Calculated properties

- In₅TiSc₄ [P4/mmm, #123], (110) facet, t_film = 8.8 Å: LDA magnetic moment 0.02 μ_B/atom
- VKH₂Cl₂ [P4/mmm, #123]: r²SCAN magnetic moment 0.33 μ_B/atom
- MnNi2, (001) film, about 11 Å thick ({100} on the underlying cubic axes), with Pd for the outermost Mn: r²SCAN magnetic moment 1.15 μ_B/atom
- VZn5Pt3 [Imm2]: r²SCAN magnetic moment 0.25 μ_B/atom
- Ga₃Co₄Ta [I4/mmm, #139]: r²SCAN+rVV10 magnetic moment 0.33 μ_B/atom
- VWO₄ [Pbcn, #60], (010) facet, t_film = 16.6 Å: WC (remark: not the ground state) magnetic moment 0.36 μ_B/atom
- TiLaGe [P4/nmm, #129], (100) facet, t_film = 6.2 Å: PBEsol (remark: doubtful) magnetic moment 0.16 μ_B/atom
- Fe₂W₃MnB₄ [Amm2, #38]: TM magnetic moment 0.56 μ_B/atom
- CoIr [I4₁/amd, #141], (001) facet, t_film = 5.6 Å: PBEsol magnetic moment 0.65 μ_B/atom
- PtNiPd₄Co₂ [Pm, #6]: PBEsol magnetic moment 0.76 μ_B/atom
- Fe3Pt2Ni [P4/mmm], (110) surface, 7.5 Å film: PBEsol magnetic moment 1.66 μ_B/atom
- CrRb₃H₆ [Fm3̄m, #225], (110) facet, t_film = 12.3 Å: r²SCAN+rVV10 magnetic moment 0.30 μ_B/atom
- Ni₄Rh [I4/m, #87], (100) facet, t_film = 8.4 Å: r²SCAN magnetic moment 0.85 μ_B/atom
- Ni₄CoFe [Pmm2, #25]: HISS magnetic moment 1.35 μ_B/atom
- MnPt2Cu6 [C2/m]: HSE06 (remark: not the ground state) magnetic moment 0.50 μ_B/atom
- GdSr₂O₄ [Pbam, #55], (010) facet, t_film = 5.0 Å: HSE06 magnetic moment 0.86 μ_B/atom
- Ni₂Co₄Ru [I4mm, #107]: r²SCAN magnetic moment 1.31 μ_B/atom
- Cu₂Li₁₄O₉ [P3̄, #147]: N12 magnetic moment 0.08 μ_B/atom
- Ni₂PdCoFe₂, (100) film, ~11 Å thick, indexed on the ordered crystal's axes, outermost Ni replaced by Au: HSE12s magnetic moment 1.72 μ_B/atom
- UKF₆ [R3̄, #148], (112̄0) facet, t_film = 7.7 Å: HSE06 magnetic moment 0.12 μ_B/atom
- CuPbF6 [R-3], (11-20) surface, 10.8 Å film: PBEsol magnetic moment 0.12 μ_B/atom
- GaVO₃ [Cmcm, #63], (110) facet, t_film = 9.0 Å: HSE06 (remark: not the ground state; doubtful: the cell's symmetry or starting geometry may have kept it from a lower structure) magnetic moment 0.27 μ_B/atom
- V₂PtTe₆ [C2/m, #12], sheet, 1-layer slab: HISS magnetic moment 0.36 μ_B/atom
- Ti3MnO8 [Cm]: r²SCAN0 magnetic moment 0.25 μ_B/atom
- Ni₃PtFe₂Mn₄ [P4mm, #99]: r²SCAN (remark: doubtful: it relaxed to a cell whose proportions differ from the given one's by over 8%) magnetic moment 2.34 μ_B/atom
- Co₄NbTi₅ [P4/mmm, #123], (110) facet, t_film = 4.2 Å: PBEsol magnetic moment 0.00 μ_B/atom
- MnBiS2Br [C2/m], (100) surface, 6.2 Å film: HISS (remark: not the ground state) magnetic moment 1.00 μ_B/atom
- Ti2CoPd [P4/mmm], (110) surface, 7.9 Å film: r²SCAN (remark: doubtful) magnetic moment 0.08 μ_B/atom
- RhCo4 [R-3m], (10-11) surface, 8.8 Å film: PBEsol magnetic moment 1.49 μ_B/atom
- Al₄CrHf [Pmma, #51]: HSE12 magnetic moment 0.33 μ_B/atom
- CrAgCuCs₂Te₄ [Cm, #8]: HSE12s magnetic moment 0.29 μ_B/atom
- Ga₄Zr₄TiHf [P4/m, #83]: PBEsol magnetic moment 0.13 μ_B/atom